Calculated properties

At the HSE06 on r2SCAN geometries level, an In atom (neighbours O at 2.09, 2.09, 2.14, 2.15 and 2.20 Å; nearest metal Ga at 2.79 Å; 4.57 Å from the defect) at an O vacancy (charge +1; the missing O was bonded to 1 In and 2 Ga; nearest metals Ga at 1.9 Å, In at 2.2 Å, Ga at 2.6 Å, Zn at 3.2 Å and Zn at 3.3 Å) in amorphous InGaZnO4 of low density (4.75 g/cm³) (remark: not checked against measurements; a learned potential made the glass; this method's Ga and In couplings were 30 to 70% too small in two measured radicals; the isotropic part lacks core polarization; this form is never the stable one in HSE06) shows an isotropic ¹¹⁵In HFCC of 133 MHz, a principal value of A(¹¹⁵In) with the smallest magnitude of 129 MHz, a ¹¹⁵In hyperfine interaction along the principal axis of second-strongest coupling of 130 MHz and a ¹¹⁵In A-tensor principal value (largest by absolute value) of 139 MHz.